First-principles data

CH₃CH(CH₃)OH(ads) → CH₃CH(CH₃)O(ads) + H(ads) on Ru(0001) at a Cl precoverage of 5.9 nm⁻², periodic surface cell of 1.02 square nanometres / harmonic transition-state theory on optB88-vdW//rev-vdW-DF2 (remark: the same calculation in rev-vdW-DF2 missed its lab check on clean surfaces' barriers; any barrier to entering the layer is left out; may be too fast, as any rise to the separated fragments isn't counted) / log10(reaction probability per collision from the gas) at 300 °C, site blocking by the layer ignored: -2.2
reaction MoCp2Cl2* → MoCpCl2* + (Cp)* on Mo(110) precovered with 5.7 CH3 per nm², periodic surface cell of 1.75 square nanometres / harmonic transition-state theory on r2SCAN+rVV10//rev-vdW-DF2 (remark: the same calculation in rev-vdW-DF2 missed its lab check on clean surfaces' barriers; any barrier to entering the layer is left out; no saddle, and the path may rise further; may be too fast, as any rise to the separated fragments isn't counted) / log10(reaction probability per collision from the gas) at 300 °C, site blocking by the layer ignored: 0.0